crystal & symmetry & method & magnetic moment per atom [μB/atom] \\
\hline
Ag2SeO4 & Fddd, No. 70 & hybrid DFT (HSE06) & 0.00 \\
Sr2Mg17 & R-3m & DFT (r2SCAN) & 0.00 \\
Hf2Al & I4/mcm, No. 140 & r2SCAN+rVV10 & 0.00 \\
ScNiAl2 & Cmcm, No. 63 & DFT (r2SCAN) & 0.00 \\
KLaGeS4 & P21 & DFT (r2SCAN) & 0.00 \\
ThRh2B2 & I4/mmm, No. 139 & DFT (PBEsol) & 0.00 \\
KOH & P21/c & DFT (r2SCAN) & 0.00 \\
KNbB2O6 & Pmn21 & DFT (r2SCAN) & 0.00 \\
NbReSi & P-62m, No. 189 & DFT (PBEsol) & 0.00 \\
KSr3BiO6 & C2/c, No. 15 & DFT (r2SCAN) & 0.00 \\
Rb2Sn2O3 & Pm-3m, No. 221 & r2SCAN+rVV10 & 0.00 \\
Li3PdO2F & Pmmm & DFT (r2SCAN) & 0.00 \\
RbCl3 & R-3m, No. 166 & r2SCAN+rVV10 & 0.00 \\
CoNiCuGa3 & P2/m, No. 10 & DFT (r2SCAN) & 0.00 \\
HfTc2Sb & Fm-3m & DFT (r2SCAN) & 0.00 \\
LuCdCCl & P-3m1, No. 164 & r2SCAN+rVV10 & 0.00 \\